Simulation summary

Compound; Symmetry; Theory; Result
Ba₃Ge₂Bi₂; Immm, orthorhombic; r2SCAN+rVV10; cell volume per atom 36.6 Å³ per atom
Ru₅Si₃; P6₃/mcm, hexagonal; r2SCAN; "lightness (L*) 77; a* (CIELAB colour) 2; CIELAB b* 0.00; CIE 1976 a,b chroma 2"
Sr₂AgSn₈; P4/mmm, tetragonal; r2SCAN; bulk elastic modulus 46 GPa
PbMnVCl₆; P-31c, trigonal; r2SCAN+U+rVV10; cell volume per atom 25.0 Å³ per atom
ordered NiSb₁.₅As₀.₅; Pm, monoclinic; HSE06; theoretical band gap with SOC 0.00 eV
LaCo2Al3; Cmcm; r2SCAN; "mean Bader basin volume V_Bader of La 23.2 Å³; mean Bader basin volume V_Bader of Co 22.7 Å³; mean Bader basin volume V_Bader of Al 11.1 Å³"
LaGa₂Sb; P4/mmm, tetragonal; r2SCAN; cell volume per atom 24.2 Å³ per atom
PdRh₂S₄; Fd-3m, cubic; r2SCAN; electronic density of states at the Fermi level N(EF) 0.63 per eV per atom